Simulation summary

| Compound | Symmetry | System | Functional | Ionization potential [eV] |
|---|---|---|---|---|
| Ba3SrTe2Se2 | R-3m | (01-18) surface | r²SCAN+rVV10 | 4.4 |